{"formula": "SnGa3Pd", "sg": "P21/m", "xc": "DFT (LDA)", "density of states within about 0.2 eV of the Fermi energy [states/eV per atom]": 0.340}
{"formula": "(010)-oriented ZnCd2SeTe2 surface", "sg": "Cmc21", "case": "3.8 Å film", "xc": "DFT-PBEsol", "E_surf [J/m^2]": 0.24}
{"formula": "Zr5C4N", "sg": "C2/m", "case": "point defect V_C⁰ (site 1 of 2), 30-atom cell", "xc": "DFT-PBEsol", "remark": "doubtful: it relaxed to a cell whose proportions differ from the given one's by over 8%", "density of states within about 0.4 eV of the Fermi energy [states/eV per atom]": 0.234}
{"formula": "Al2Fe6B", "sg": "P-62m", "xc": "DFT (r2SCAN)", "lattice parameter a [Å]": 6.439, "lattice parameter c [Å]": 2.886}
{"formula": "CuSiO3", "sg": "Pmma", "case": "point defect P_Si, 25% P", "xc": "DFT (r2SCAN)", "remark": "not the ground state", "total spin moment ms of the cell [μ_B]": 3, "highest spin magnetic moment among all atomic sites [μ_B]": 0.554}
{"formula": "CrGa2S4", "sg": "P-3m1", "case": "sheet, 1 layer", "xc": "hybrid DFT (HSE06)", "density of states within about 0.2 eV of the Fermi energy [states/eV per atom]": 0.051, "spin polarization near the Fermi level [%]": -3.03, "highest spin magnetic moment among all atomic sites [μ_B]": 3.497}
{"formula": "As2Te3", "case": "point defect Cl_Te (3-fold site) in a sheet, 4.76% Cl", "xc": "DFT-PBEsol", "remark": "doubtful", "vacuum work function [eV]": 4.24}
{"formula": "AlGa3Pd4Sr2", "sg": "P-4m2", "case": "point defect V_Sr⁰, 40-atom cell, from the pure elements", "xc": "hybrid DFT (HSE06)", "remark": "doubtful: it includes the strain energy of another functional's geometry", "E_f [eV]": 3.03}
{"formula": "Cd3Ag2Au4", "sg": "C2/m", "xc": "PET-OMat-S (machine-learned potential)", "average volume per atom [Å³ per atom]": 19.3}
{"formula": "(100)-oriented Pt2CoCr surface", "sg": "I4/mmm", "case": "3.7 Å film", "xc": "optPBE-vdW", "remark": "not the ground state", "magnetic moment per atom [μ_B/atom]": 1.42}
{"formula": "chalcopyrite InAgS2", "sg": "I-42d", "case": "point defect Se_Ag, 1 in 8", "xc": "DFT-PBEsol", "total spin moment ms of the cell [μ_B]": 1, "highest spin magnetic moment among all atomic sites [μ_B]": 0.364}
{"formula": "Mo2Ir3Co3", "sg": "Pm", "xc": "r2SCAN+rVV10", "density of states within about 0.4 eV of the Fermi energy [states/eV per atom]": 0.580, "spin polarization near the Fermi level [%]": 5.21, "highest spin magnetic moment among all atomic sites [μ_B]": 1.437}
{"formula": "Zr3Rh2PdAl3", "sg": "P-62m", "xc": "DFT (r2SCAN)", "formation enthalpy [eV per atom]": -0.90}
{"formula": "(110)-oriented IrTi3 surface", "sg": "Fm-3m", "case": "6.6 Å film", "xc": "r2SCAN+SOC", "vacuum work function [eV]": 4.25}
{"formula": "SrMg2Cu2Sn2", "sg": "R-3m", "case": "Ag substituting for Mg, 1 in 8", "xc": "HISS", "density of states within about 0.4 eV of the Fermi energy [states/eV per atom]": 0.153}
{"formula": "Al2Ni2Co", "case": "slab cut parallel to the (001) plane, about 7 Å thick (on the ordered crystal's own axes), with Pt for the outermost Ni", "xc": "DFT-PBEsol", "vacuum work function [eV]": 5.47}
{"formula": "(0001)-oriented AlPd6La2 surface", "sg": "R-3m", "case": "11.6 Å film", "xc": "DFT-PBEsol", "E_surf [J/m^2]": 1.09}
{"formula": "Y4ZnN3", "sg": "P63/mmc", "case": "neutral Y-on-Zn antisite, 48-atom cell", "xc": "DFT (r2SCAN)", "mean outward displacement of first-shell atoms from the defect site [Å]": 0.088, "maximum displacement of a host atom from its unrelaxed position [Å]": 0.201}
{"formula": "VK2FCl4", "sg": "P4/mmm", "case": "point defect Vac_V⁰, 32-atom cell, from the pure elements", "xc": "SOGGA", "remark": "doubtful: it includes the strain energy of another functional's geometry", "E_f [eV]": 4.78}
{"formula": "La6Sb2AsTe3", "sg": "P-1", "case": "point defect K_La (next to 2 As, 1 Sb and 3 Te), 1 in 18", "xc": "SOGGA11", "remark": "doubtful: it includes the strain energy of another functional's geometry", "energy of substitution [eV]": 2.80}
{"formula": "(010)-oriented GaTlO2 surface", "sg": "Ima2", "case": "8.0 Å film", "xc": "hybrid DFT (HSE06)", "E_vac − E_VBM [eV]": 4.88}
{"formula": "Au3Na2KAs2", "sg": "R-3m", "case": "point defect Pb_Na, 1 in 8", "xc": "DFT (LDA)", "remark": "doubtful: it includes the strain energy of another functional's geometry", "energy of substitution [eV]": 1.41}
{"formula": "Al2ScSi", "sg": "P4/mmm", "case": "point defect Ge_Al, 1 in 16", "xc": "DFT (r2SCAN)", "density of states within about 0.4 eV of the Fermi energy [states/eV per atom]": 0.369}
{"formula": "FeSr4SbO8", "sg": "Cmmm", "case": "point defect N_O (next to 1 Fe), 1 in 16", "xc": "DFT-PBEsol", "remark": "not the ground state", "energy of substitution [eV]": 3.76}
{"formula": "(001)-oriented In3Mg8 surface", "sg": "C2/m", "case": "11.1 Å film", "xc": "DFT-PBEsol", "vacuum work function [eV]": 3.46}
{"formula": "IrSn2", "sg": "Fm-3m", "case": "Pt substituting for Ir, 1 in 8", "xc": "DFT (r2SCAN)", "lattice parameter a [Å]": 6.374, "average bond length at the dopant site (8 nearest neighbors) [Å]": 2.793, "ΔV/V (per-atom volumes) [%]": 0.600}
{"formula": "(101)-oriented Au4Nb surface", "sg": "I4/mmm", "case": "11.4 Å film", "xc": "hybrid DFT (HSE06)", "vacuum work function [eV]": 4.75}
{"formula": "Mo3W4Ta4", "sg": "C2/m", "xc": "DFT-PBEsol", "average volume per atom [Å³ per atom]": 16.2}
{"formula": "La3Ni7Cu2", "sg": "C2/m", "case": "(100) surface, 4.1 Å film", "xc": "DFT-PBEsol", "remark": "doubtful: the average over energy may be far from the value at the Fermi level itself, and can even change the other way", "density of states within about 0.2 eV of the Fermi energy [states/eV per atom]": 0.896}
{"formula": "MgZn2Te3", "sg": "I-4m2", "case": "(100) surface, 6.5 Å film", "xc": "r2SCAN+D4", "CBM depth below vacuum [eV]": 3.48}
{"formula": "AlGaPt2Zr2", "sg": "P-6m2", "xc": "TM", "density of states within about 0.4 eV of the Fermi energy [states/eV per atom]": 0.673}
{"formula": "Sc4TeSe3Cl4", "sg": "Fmm2", "xc": "CAM-B3LYP", "remark": "doubtful: it includes the strain energy of another functional's geometry", "energy of mixing ΔE_mix (reference states: ScSeCl and ScTeCl, both in space group Pmmn) [meV atom⁻¹]": 12.09}